Ta2Nb5Co6 (R-3m) by DFT (r2SCAN) -> Vzz at the Ta nucleus -13.6 ×10²¹ V/m², Ta-site field-gradient asymmetry parameter 0.26, unsigned quadrupole coupling constant (QCC) of Ta 1045 MHz, position of the highest-frequency peak in the tantalum NQR spectrum 222 MHz, Vzz at the Co nucleus 1.70 ×10²¹ V/m², Co-site field-gradient asymmetry parameter 0.22
MnAl2TeO8 (Cmmm) by r2SCAN+U -> Vzz at the Mn nucleus -7.67 ×10²¹ V/m², Mn-site field-gradient asymmetry parameter 0.16, unsigned quadrupole coupling constant (QCC) of Mn 61.2 MHz, position of the highest-frequency peak in the manganese NQR spectrum 18.3 MHz, Vzz at the Al nucleus 2.00 ×10²¹ V/m², Al-site field-gradient asymmetry parameter 0.50
FrSb2 (C2/m) by r2SCAN+rVV10 -> Vzz at the Fr nucleus -16.9 ×10²¹ V/m², Fr-site field-gradient asymmetry parameter 0.88
Rb3U4O12 (R-3m) by r2SCAN+U -> Vzz at the Rb nucleus 0.62 ×10²¹ V/m², Rb-site field-gradient asymmetry parameter 0.21, unsigned quadrupole coupling constant (QCC) of Rb 1.99 MHz, position of the highest-frequency peak in the rubidium NQR spectrum 1.00 MHz